First-principles data

| Crystal | Space group | Theory | Energy relative to the Pna21 ordering [meV atom⁻¹] |
|---|---|---|---|
| silver indium ditelluride | Pca2_1 | GGA-PBEsol | 52.69 |
| ordered Cd0.5Hg0.5S | Cm | HSE | -0.336 |